{"compound": "CsCl-type AuMg", "method": "r²SCAN", "shear modulus μ [GPa]": 33, "Young's modulus of elasticity [GPa]": 90}